{"formula": "BaCd2Ge2", "sg": "I4/mmm", "xc": "DFT (r2SCAN)", "Ba 5p orbital occupancy per atom": 6.0, "barium 5p band centre (filled states only, Fermi level at zero) [eV]": -14.28, "Cd 4d orbital occupancy per atom": 10, "cadmium 4d band centre (filled states only, Fermi level at zero) [eV]": -9.57, "Ge 4s orbital occupancy per atom": 1.7, "germanium 4s band centre (filled states only, Fermi level at zero) [eV]": -8.81}
{"formula": "rhombohedral Na3Tl(NO3)4", "sg": "R32, no. 155", "xc": "DFT (r2SCAN)", "Tl 6s orbital occupancy per atom": 1.9, "DOS-weighted average of E − E_VBM over occupied Tl 6s states [eV]": -2.33, "Tl 6p orbital occupancy per atom": 0.5, "DOS-weighted average of E − E_VBM over occupied Tl 6p states [eV]": -4.85, "N 2p orbital occupancy per atom": 1.8, "DOS-weighted average of E − E_VBM over occupied N 2p states [eV]": -7.95}
{"formula": "rhombohedral Cu-Ga-Sn compound CuGaSn", "sg": "R-3m, no. 166", "xc": "DFT (r2SCAN)", "Sn 5s orbital occupancy per atom": 1.5, "tin 5s band centre (filled states only, Fermi level at zero) [eV]": -7.32, "Sn 5p orbital occupancy per atom": 2.6, "tin 5p band centre (filled states only, Fermi level at zero) [eV]": -3.65}
{"formula": "Ba2BiCoO6", "sg": "I4/mmm", "xc": "r2SCAN+U", "Ba 5p orbital occupancy per atom": 5.9, "DOS-weighted average of E − E_VBM over occupied Ba 5p states [eV]": -10.87, "Bi 6s orbital occupancy per atom": 1.0, "DOS-weighted average of E − E_VBM over occupied Bi 6s states [eV]": -9.46, "Bi 6p orbital occupancy per atom": 1.1, "DOS-weighted average of E − E_VBM over occupied Bi 6p states [eV]": -4.58}
{"formula": "cubic manganese gallium nitride Mn3GaN", "sg": "Pm-3m, no. 221", "xc": "DFT (r2SCAN)", "Mn 3d orbital occupancy per atom": 5.5, "manganese 3d band centre (filled states only, Fermi level at zero) [eV]": -3.15, "Ga 4s orbital occupancy per atom": 1.4, "gallium 4s band centre (filled states only, Fermi level at zero) [eV]": -7.05, "Ga 4p orbital occupancy per atom": 2.8, "gallium 4p band centre (filled states only, Fermi level at zero) [eV]": -3.20}
{"formula": "tetragonal lanthanum tin sulfide LaSnS", "sg": "P4/nmm, no. 129", "xc": "r2SCAN+rVV10", "S 3p orbital occupancy per atom": 4.6, "sulfur 3p band centre (filled states only, Fermi level at zero) [eV]": -3.28}
{"formula": "triclinic C2H7O2N3", "sg": "P-1, no. 2", "xc": "r2SCAN+rVV10", "N 2p orbital occupancy per atom": 3.1, "DOS-weighted average of E − E_VBM over occupied N 2p states [eV]": -5.86}
{"formula": "Fe3Ni", "sg": "P4/mmm", "xc": "DFT (r2SCAN)", "Fe 3d orbital occupancy per atom": 6.7, "iron 3d band centre (filled states only, Fermi level at zero) [eV]": -2.74, "Ni 3d orbital occupancy per atom": 8.8, "nickel 3d band centre (filled states only, Fermi level at zero) [eV]": -2.37}
{"formula": "monoclinic Ni-Cu compound Ni7Cu3", "sg": "C2/m, no. 12", "xc": "DFT (r2SCAN)", "Ni 3d orbital occupancy per atom": 8.9, "nickel 3d band centre (filled states only, Fermi level at zero) [eV]": -1.97, "Cu 3d orbital occupancy per atom": 9.7, "copper 3d band centre (filled states only, Fermi level at zero) [eV]": -3.10}
{"formula": "TiCoCuGa", "sg": "F-43m", "xc": "DFT (r2SCAN)", "Ga 4s orbital occupancy per atom": 1.2, "gallium 4s band centre (filled states only, Fermi level at zero) [eV]": -7.73, "Ga 4p orbital occupancy per atom": 2.9, "gallium 4p band centre (filled states only, Fermi level at zero) [eV]": -3.67}
{"formula": "TaCuSn2", "sg": "P4/nmm", "xc": "DFT (r2SCAN)", "Ta 5d orbital occupancy per atom": 4.4, "tantalum 5d band centre (filled states only, Fermi level at zero) [eV]": -2.49, "Cu 3d orbital occupancy per atom": 9.7, "copper 3d band centre (filled states only, Fermi level at zero) [eV]": -3.70, "Sn 5s orbital occupancy per atom": 1.3, "tin 5s band centre (filled states only, Fermi level at zero) [eV]": -8.49}
{"formula": "orthorhombic Y-Mg-Zn compound YMgZn10", "sg": "Pmmm, no. 47", "xc": "DFT (r2SCAN)", "Y 4d orbital occupancy per atom": 3.0, "yttrium 4d band centre (filled states only, Fermi level at zero) [eV]": -2.11, "Zn 3d orbital occupancy per atom": 10, "zinc 3d band centre (filled states only, Fermi level at zero) [eV]": -7.89}